Computed values

monoclinic Al7BN8 [#8], interstitial Ag, chemically ordered alloy
functional: HSE
remark: a lower state may be missing; this method missed its lab check on levels
emission width at 300 K (hole capture at charge 0): 0.83 eV

HZO (HfZrO4) [#2], Rh incorporated on the Hf sublattice, chemically ordered alloy
functional: DD-RSH-CAM
emission width at 300 K (electron capture at charge 0): 0.64 eV

zincblende cadmium telluride, interstitial Ti
functional: DD-RSH-CAM
remark: a lower state may be missing; this method missed its lab check on levels
emission width at 300 K (hole capture at charge +1): 0.25 eV

hafnon (hafnium silicate), K incorporated on the Hf sublattice
functional: HSE
emission width at 300 K (electron capture at charge -2): 0.81 eV

InAl7N8 [Cm], Sr on In's site, an ordered alloy
functional: DD-RSH-CAM
remark: a charge may not be stable; this method missed its lab check on levels
emission width at 300 K (electron capture at charge 0): 0.63 eV

orthorhombic MgZnO2 [#26], Co incorporated on the Mg sublattice, chemically ordered alloy
functional: DD-RSH-CAM
remark: this method missed its lab check on levels
emission width at 300 K (electron capture at charge +1): 0.76 eV

ZrSiO4 [I41/amd], Ir on Si's site
functional: DD-RSH-CAM
emission width at 300 K (hole capture at charge -1): 0.68 eV

rhombohedral barium titanate [#160], W incorporated on the Ba sublattice
functional: DD-RSH-CAM
emission width at 300 K (hole capture at charge +3): 0.68 eV

cubic GaAl3P4 [#215], As incorporated on the Al sublattice, chemically ordered alloy
functional: DD-RSH-CAM
emission width at 300 K (electron capture at charge +2): 0.28 eV

cubic MgZn3Se4 [#215], Ag incorporated on the Zn sublattice, chemically ordered alloy
functional: HSE
emission width at 300 K (electron capture at charge 0): 0.28 eV

cubic Ga7AlAs8 [#216], Pd incorporated on the Al sublattice, chemically ordered alloy
functional: HSE
emission width at 300 K (electron capture at charge 0): 0.18 eV

tetragonal MgZnSe2 [#115], Hf incorporated on the Zn sublattice, chemically ordered alloy
functional: HSE
emission width at 300 K (hole capture at charge +1): 0.36 eV